Compound & Space group & Case & Theory & E_vac − E_CBM [eV] \\
\hline
AlAsGaN (11-20) & P3m1 & 3.6 Å thick film & PBEsol+D3 & 3.26 \\
CdI2-type NiO2 & - & freestanding sheet, 1 layer thick & DFT (LDA) & 7.20 \\